Simulation summary

[r²SCAN+U] ZnTiMo(PO4)3 (R3c): ratio of bulk to shear moduli (K/G) = 3.16, longitudinal sound velocity = 7.31 km s⁻¹, transverse wave speed cT = 3.45 km s⁻¹, vm = 3.88 km s⁻¹, θ_Debye = 497 K, minimum phonon thermal conductivity = 1.5 W/m-K
[r²SCAN+rVV10] Li2YNpTe4 (#10): spacing between the uppermost valence band and the next one of like spin = 0.09 eV